* ordered AlP0.5As0.5 (space group No. 156), under biaxial strain of -2% in the (0001) plane: PBE+D3(BJ) calculated bandgap 1.07 eV
* InGe2TaTe8 (space group Cm), -0.75% uniaxial strain along [010]: rev-vdW-DF2 D(E) averaged from about 0.4 eV below to about 0.4 eV above E_F 0.371 states/eV per atom, elastic strain energy 0.484 meV/atom, longitudinal stress in uniaxial tension (+) or compression (−) -0.401 GPa
* simple cubic Bi (space group Pm-3m): LDA D(E) averaged from about 0.2 eV below to about 0.2 eV above E_F 0.531 states/eV per atom
* ZrSnS4 (space group P-4m2): GGA-PBE formation enthalpy -0.77 eV atom⁻¹